First-principles data

amorphous In-Ga-Zn-O (In:Ga:Zn = 1:3:6), O atom (bonded to 1 In, 1 Ga and 1 Zn; 2.91 Å from the defect) at an O vacancy holding two H (charge +2; as one H on metal and a hydroxyl; the missing O was bonded to 2 Ga and 1 Zn; nearest metals Ga at 1.8 Å, Ga at 1.9 Å, Zn at 2.6 Å, Zn at 3.2 Å and Ga at 3.4 Å) by HSE06 on r²SCAN geometries (remark: such values missed their lab check; a learned potential made the glass) → ¹⁷O C_Q 5.22 MHz
indium gallium oxide (amorphous, 1 In per 2 Ga), O atom (bonded to 2 In and 1 Ga; 2.59 Å from the defect) at an O vacancy (charge +2; the missing O was bonded to 2 In and 2 Ga; nearest metals In at 2.0 Å, Ga at 2.3 Å, Ga at 2.4 Å, In at 2.5 Å and In at 3.5 Å) by HSE06 on r²SCAN geometries (remark: such values missed their lab check; a learned potential made the glass) → ¹⁷O C_Q 6.28 MHz
indium gallium oxide (amorphous, 2 In per 1 Ga), O atom (bonded to 1 In and 2 Ga at 1.85 to 2.26 Å), defect-free, quenched sample 3 by LAK on r²SCAN geometries (remark: such values missed their lab check; a learned potential made the glass) → ¹⁷O C_Q 2.83 MHz
amorphous In-Ga-Zn-O (In:Ga:Zn = 1:4:1), O atom (bonded to 1 In and 3 Ga; to 1 In and 2 Ga without the defect; 2.90 Å from the defect) at an O vacancy holding one H (charge -1; as H on metal; the missing O was bonded to 2 Ga; nearest metals Ga at 1.9 Å, Ga at 2.3 Å, Zn at 2.6 Å, Ga at 2.9 Å and Zn at 3.0 Å) by HSE06 on r²SCAN geometries (remark: such values missed their lab check; a learned potential made the glass; metals trap two of the electrons, and in HSE06 such forms are almost never as stable as charge +1) → ¹⁷O C_Q -2.30 MHz
amorphous In-Ga oxide (In:Ga = 3:1), O atom (bonded to 3 In and 1 Ga; 2.73 Å from the defect) at an O vacancy holding two H (charge +2; as one H on metal and a hydroxyl; the missing O was bonded to 3 In and 1 Ga; nearest metals Ga at 2.0 Å, In at 2.1 Å, In at 2.2 Å, In at 2.4 Å and In at 3.6 Å) by r²SCAN (remark: such values missed their lab check; a learned potential made the glass) → ¹⁷O C_Q -2.57 MHz, electric-field-gradient (EFG) asymmetry η 0.35
amorphous In-Ga-Zn-O (In:Ga:Zn = 1:3:2), O atom (bonded to 1 In, 1 Ga and 2 Zn; 3.62 Å from the defect) at an O vacancy holding two H (charge +2; as one H on metal and a hydroxyl; the missing O was bonded to 1 Ga and 3 Zn; nearest metals Zn at 1.8 Å, Zn at 1.9 Å, Ga at 2.2 Å, Zn at 2.9 Å and Ga at 3.3 Å) by LAK on r²SCAN geometries (remark: such values missed their lab check; a learned potential made the glass) → ¹⁷O C_Q -1.62 MHz
amorphous In-Ga-Zn-O (In:Ga:Zn = 3:2:1), O atom (bonded to 4 In; 3.16 Å from the defect) at an O vacancy holding one H (charge +1; as H on metal; the missing O was bonded to 2 In and 1 Ga; nearest metals In at 1.9 Å, In at 2.1 Å, Ga at 2.7 Å, Ga at 3.1 Å and Ga at 3.4 Å) by LAK on r²SCAN geometries (remark: such values missed their lab check; a learned potential made the glass) → ¹⁷O C_Q -1.23 MHz
indium zinc oxide (amorphous, 1 In per 3 Zn), O atom (bonded to 2 In and 2 Zn; 3.59 Å from the defect) at an O vacancy (charge +2; the missing O was bonded to 1 In and 4 Zn; nearest metals Zn at 2.0 Å, Zn at 2.1 Å, Zn at 2.3 Å, In at 2.4 Å and Zn at 3.0 Å) by r²SCAN (remark: such values missed their lab check; a learned potential made the glass; includes a lasting rearrangement of the glass; the sign means little, as η is near 1) → ¹⁷O C_Q 1.06 MHz, electric-field-gradient (EFG) asymmetry η 0.91
amorphous In-Ga-Zn-O (In:Ga:Zn = 1:1:2), O atom (bonded to 1 In, 1 Ga and 1 Zn at 1.82 to 2.06 Å), defect-free, quenched sample 7 by LAK on r²SCAN geometries (remark: such values missed their lab check; a learned potential made the glass) → ¹⁷O C_Q 4.57 MHz
gallium zinc oxide (amorphous, 1 Ga per 2 Zn), O atom (bonded to 1 Ga and 3 Zn; 2.62 Å from the defect) at an O vacancy holding one H (charge +1; as H on metal; the missing O was bonded to 1 Ga and 3 Zn; nearest metals Zn at 1.7 Å, Zn at 2.3 Å, Zn at 2.5 Å, Zn at 2.6 Å and Ga at 3.3 Å) by LAK on r²SCAN geometries (remark: such values missed their lab check; a learned potential made the glass; includes a lasting rearrangement of the glass) → ¹⁷O C_Q -4.98 MHz
indium zinc oxide (amorphous, 1 In per 5 Zn), O atom (bonded to 4 Zn at 1.97 to 2.05 Å), defect-free, quenched sample 5 by LAK on r²SCAN geometries (remark: such values missed their lab check; a learned potential made the glass) → ¹⁷O C_Q 4.03 MHz
underdense amorphous InGaZnO4 of density 5.53 g/cm³, O atom (bonded to 2 In and 1 Ga; 2.40 Å from the defect) at interstitial H (charge +1; as a hydroxyl; nearest metals In at 2.5 Å, In at 2.6 Å, Ga at 2.9 Å, In at 3.2 Å and In at 3.5 Å) by LAK on r²SCAN geometries (remark: such values missed their lab check; a learned potential made the glass) → ¹⁷O C_Q 3.82 MHz